DFT results

compound  space group  system  theory  computed direct band gap [eV]
HfPtS4  P2/m  +2% biaxial strain in (100), no Poisson relaxation  PBE+rVV10L  0.946
GeSi5  P3m1  under biaxial strain of +2% in the (0001) plane  GGA-PBE  0.381
W3S5Te  -  2D slab, under an in-plane biaxial strain of +1.5%  r2SCAN meta-GGA  1.750
WSeTe  P6_3mc  uniaxial [11-20] strain of -1%  HSE06@PBE  1.929